Calculated properties

Formula	System	Functional	Remark	Zn 1s XPS binding energy shift (initial-state approximation) referenced to the mean of all Zn sites in the defect-free film [eV]	Initial-state chemical shift of the Zn 1s XPS binding energy from the same atom's defect-free value [eV]
amorphous InGaZnO4 of low density (4.75 g/cm³)	Zn atom (bonded to 4 O and 1 H; to 5 O without the defect; 1.92 Å from the defect) at an O vacancy holding two H (charge +2; as one H on metal and a hydroxyl; the missing O was bonded to 2 In, 1 Ga and 1 Zn; nearest metals Zn at 2.0 Å, Ga at 2.1 Å, In at 2.6 Å, In at 2.7 Å and Ga at 3.3 Å)	r2SCAN	not checked against measurements; a learned potential made the glass; without the cell's charged background, about 0.2 eV higher per unit of positive charge; with the core hole its sign may differ	0.64	0.92